First-principles data

Formula	Symmetry	Theory	Mean coefficient of linear thermal expansion at 100 K [ppm/K]	Mean coefficient of linear thermal expansion at 200 K [ppm/K]	Mean coefficient of linear thermal expansion at 300 K [ppm/K]	Mean coefficient of linear thermal expansion at 400 K [ppm/K]	Mean coefficient of linear thermal expansion at 500 K [ppm/K]	Mean coefficient of linear thermal expansion at 700 K [ppm/K]
ordered Cd0.5Zn0.5Te	P-4m2, #115	r2SCAN+rVV10	4.3	6.5	7.1	7.2	7.3	7.4
BaGeO3	P212121, #19	r²SCAN	9.4	12.3	13.4	13.9	14.2	14.5
Ba2Ca(BO3)2	C2/m, #12	r²SCAN	7.9	11.5	12.8	13.4	13.8	14.2